Simulation summary

## α-MoO3 (space group Pnma), Se on O's site, on the 4c site with 1 Mo neighbours at a mean 1.67 Å
r2SCAN+rVV10 with HSE06 band edges results
remark: a lower state may be missing; a further charge may be stable
maximum stable charge state: 6 e
q_min (lowest stable charge state): 0.00 e

## reaction Ru(C6H6)(chd)* → Ru(C6H6)* + chd* on Al-terminated RuAl(100) precovered with 16.1 H per nm², 1.61 nm² cell, chd: 1,3-cyclohexadiene
harmonic transition-state theory on rev-vdW-DF2 results
remark: this method missed its lab check on clean surfaces' barriers; only an estimate, as no saddle converged; may be too fast, as any rise to the separated fragments isn't counted
log10 k_fwd (s⁻¹) at 200 °C: -18.9
log10 k_fwd (s⁻¹) at 300 °C: -13.4
log10 k_fwd (s⁻¹) at 400 °C: -9.5
log10 of the reactive sticking coefficient at 300 °C, neglecting site blocking by the layer: -17.0

## AlN, interstitial N paired with interstitial N, charge -1, C1 symmetry, local vibrational mode: the highest of 3 found about its light atoms, mainly a stretch of N-N
HSE06 at r2SCAN's lattice results
remark: the defect has a further local mode, which wasn't calculated
harmonic wavenumber ν̃: 1337 cm^-1

## HfZrO₄ (space group Pc, #7), substitutional Rh on the Hf site, spin magnetic moments of 0 and 1 μB in charge states -1 and -2, respectively
HISS results
remark: the host also self-traps holes; such values missed their lab check
emission bandwidth at 0 K for hole capture by a center of charge -2: 0.56 eV